Simulation summary

Task: estimate the ωB97M-V//ωB97X-D3(BJ) result for gaseous Co (name: cobalt atom) (remark: not checked against measurements).
Answer: AIE 7.25 eV

Task: estimate the PBE0-D3(BJ)//ωB97X-D3(BJ) result for gaseous IrClBr2 (name: dibromochloroiridium) (remark: not checked against measurements; a ground state's spin is unsure).
Answer: AIE 9.16 eV, EA_ad 3.26 eV and vertical detachment energy of the anion 3.41 eV

Task: estimate the B2GP-PLYP-D3(BJ)//ωB97X-D3(BJ) result for gaseous TiF2Cl2 (name: dichlorodifluorotitanium) (remark: not checked against measurements).
Answer: AIE 11.61 eV, vertical electron affinity 1.64 eV, EA_ad 2.39 eV and vertical detachment energy of the anion 2.99 eV

Task: estimate the r2SCAN-D4//ωB97X-D3(BJ) result for gaseous AlMe2(NEtMe) (name: (ethylmethylamido)dimethylaluminium) (remark: not checked against measurements).
Answer: AIE 7.34 eV